wurtzite GaN (P63mc), Ge on N's site, net spin 2 μB at charge +1 and 1 μB at charge 0 | HISS (remark: this method missed its lab check) | charge-state transition level (+/0) referenced to the VBM: 1.63 eV | donor ionization energy (+/0): 2.43 eV
Ge, S_Ge defect | r2SCAN with HSE06 band edges (remark: an unsure finite-size correction; spin-orbit coupling matters here, and is left out; this method missed its lab check) | charge-state transition level (+/0) referenced to the VBM: 0.45 eV | donor ionization energy (+/0): 0.31 eV; vs lab value: Ge (Fd-3m): defect level below the conduction band = 0.3 eV (for S, donor (+/0), substitutional)
ferroelectric LiTaO₃ (R3c), Niᵢ defect | G₀W₀@r2SCAN + r2SCAN relaxation energies (remark: a lower state may be missing; less sure for a partly filled d or f shell; a charge may not be stable; the host's gap is unsure; a doubtful quasiparticle; not converged with the cell's size; not checked against measurements) | charge-state transition level (4+/3+) referenced to the VBM: 1.80 eV
Ta on Hf's site in free-standing monolayer 1T-HfSe2 | r2SCAN+rVV10 + SOC (remark: such values missed their lab check) | charge-state transition level (+/0) referenced to the VBM: 0.37 eV | donor ionization energy (+/0): 0.42 eV | defect level ε(+1/0) with respect to the vacuum level: -5.35 eV | acceptor ionization energy (0/-): 0.77 eV | charge-state transition level (0/-) under the CBM: 0.01 eV | defect level ε(0/-1) with respect to the vacuum level: -4.94 eV
Sc on Mo's site in free-standing monolayer 2H-MoS2 | dielectric-dependent range-separated hybrid r2SCAN (remark: such values missed their lab check) | charge-state transition level (-/2-) referenced to the VBM: 2.34 eV | charge-state transition level (-/2-) under the CBM: 0.41 eV | defect level ε(-1/-2) with respect to the vacuum level: -4.32 eV
Ge replacing one Sn atom in isolated 1L puckered SnS | HSE06 (remark: the defect holds the carrier little better than the perfect sheet does; one charge is never the lowest in HSE06 (negative U); such values missed their lab check) | charge-state transition level (+/0) referenced to the VBM: -0.09 eV | donor ionization energy (+/0): 2.32 eV | defect level ε(+1/0) with respect to the vacuum level: -5.30 eV
Te-site Ti in free-standing 2H-MoTe₂ single layer | r2SCAN+rVV10 + SOC (remark: such values missed their lab check) | charge-state transition level (+/0) referenced to the VBM: -0.17 eV | donor ionization energy (+/0): 1.20 eV | defect level ε(+1/0) with respect to the vacuum level: -5.11 eV
α-Al₂O₃ (R-3c), Ruᵢ defect, spin magnetic moments of 0 and 1 μB in charge states +2 and +1, respectively | DD-r2SCAN | charge-state transition level (2+/+) referenced to the VBM: 6.40 eV | charge-state transition level (2+/+) under the CBM: 3.75 eV
interstitial Se inside the layer in free-standing monolayer 2H-WSe2 | rev-vdW-DF2 (remark: the same atoms are lower as another defect; such values missed their lab check) | charge-state transition level (2+/+) referenced to the VBM: -0.38 eV | charge-state transition level (2+/+) under the CBM: 1.98 eV | defect level ε(+2/+1) with respect to the vacuum level: -5.69 eV | charge-state transition level (+/0) referenced to the VBM: 0.47 eV | donor ionization energy (+/0): 1.13 eV | defect level ε(+1/0) with respect to the vacuum level: -4.84 eV
hexagonal La₂O₃, Pd_La defect | r2SCAN with HSE06 band edges (remark: less sure for a partly filled d or f shell; r2SCAN misplaces the host's 4f levels; a charge may not be stable; the host's gap may be too narrow) | charge-state transition level (3+/2+) referenced to the VBM: 0.82 eV | charge-state transition level (3+/2+) under the CBM: 4.46 eV | charge-state transition level (2+/+) referenced to the VBM: 0.85 eV | charge-state transition level (2+/+) under the CBM: 4.43 eV
niobium atom replacing tungsten in a free-standing WSi₂N₄ monolayer | r2SCAN+rVV10 (remark: a carrier spreads over the cell; such values missed their lab check) | acceptor ionization energy (0/-): 0.45 eV | charge-state transition level (0/-) under the CBM: 1.79 eV | defect level ε(0/-1) with respect to the vacuum level: -4.77 eV
N5 Ta3 (Cmcm), Znᵢ defect | r2SCAN with HSE06 band edges + a hydrogenic model with r2SCAN's band mass (remark: a lower state may be missing) | charge-state transition level (2+/+) referenced to the VBM: 2.26 eV | charge-state transition level (2+/+) under the CBM: 0.01 eV | charge-state transition level (+/0) referenced to the VBM: 2.27 eV | donor ionization energy (+/0): 0.00 eV